Simulation summary

Formula & Symmetry & Case & Theory & Remark & Computed energy band gap [eV] \\
\hline
rhombohedral SrMgZn$_2$ & R3m, rhombohedral & - & DFT-r2SCAN & - & 0.00 \\
cubic TiFe$_2$Sn & Fm$\bar{3}$m, cubic & fixed TiRu$_2$Sn cell & rSCAN & doubtful & 0.00 \\
Na2SrBr4 & C2/m & - & DD-PBE0 & - & 6.99 \\
monoclinic Rh$_3$PtGa$_2$ & P2/m, monoclinic & +3% biaxial strain parallel to (001), zero out-of-plane strain & HISS & - & 0.00 \\